First-principles data

| crystal | space group | method | volume [Å³/atom] |
|---|---|---|---|
| Nb₆Mn₃Ni₃C₂ | Imm2 | PBE | 13.3 |